Calculated properties

Within MS-PBEl, Ti3VGeSi7 (P2, monoclinic) is found to have a D(E) averaged from about 0.4 eV below to about 0.4 eV above EF of 0.326 states/eV per atom.
Within optB88-vdW, Ba2CaPt7Al2 (C2/m, monoclinic) is found to have a D(E) averaged from about 0.4 eV below to about 0.4 eV above EF of 0.390 states/eV per atom.
Within HISS, a neutral H interstitial in Ca2La3Sn3 (P63/mcm) (32-atom cell) is found to have a D(E) averaged from about 0.4 eV below to about 0.4 eV above EF of 0.305 states/eV per atom.
A neutral ruthenium antisite on the niobium site (RuNb) in Nb2MoRu9 (P4/mmm, tetragonal) (48 atoms per supercell) was studied in r²SCAN, where its D(E) averaged from about 0.4 eV below to about 0.4 eV above EF equals 0.997 states/eV per atom.
Within r²SCAN+SOC, Ba4Ca5 (I4/mmm, tetragonal) is found to have a D(E) averaged from about 0.4 eV below to about 0.4 eV above EF of 1.445 states/eV per atom.
An indium substitutional on palladium (InPd) (next to 3 Ga and 6 La) in LaPdGa (P-62m, hexagonal) (16.7% In-doped) was studied in r²SCAN, where its D(E) averaged from about 0.4 eV below to about 0.4 eV above EF equals 0.597 states/eV per atom.
Zr3TiWSi3 (P-6c2, hexagonal) was studied in r²SCAN+SOC, where its D(E) averaged from about 0.4 eV below to about 0.4 eV above EF equals 0.553 states/eV per atom.
Within HSE, a neutral O vacancy (4-fold site) in Ba2YZrO6 (C2/m) (30-atom cell) is found to have a D(E) averaged from about 0.4 eV below to about 0.4 eV above EF of 0.493 states/eV per atom.
Within r²SCAN, a cadmium substitutional on aluminum (CdAl) in Nb4AlC2 (Cmcm, orthorhombic) (1 out of 4) is found to have a D(E) averaged from about 0.4 eV below to about 0.4 eV above EF of 0.413 states/eV per atom.
Within vdW-DF3-opt1, a neutral Te-on-Au antisite in AuSn3Te4 (R3m) (32-atom cell) is found to have a D(E) averaged from about 0.4 eV below to about 0.4 eV above EF of 0.324 states/eV per atom.
Within r²SCAN+D3(BJ)-ATM, Zr2TaSnSe8 (Pm, monoclinic) is found to have a D(E) averaged from about 0.4 eV below to about 0.4 eV above EF of 0.225 states/eV per atom.
Within M11-L, Mg5Au3 (I4/mcm, tetragonal) is found to have a D(E) averaged from about 0.4 eV below to about 0.4 eV above EF of 0.214 states/eV per atom.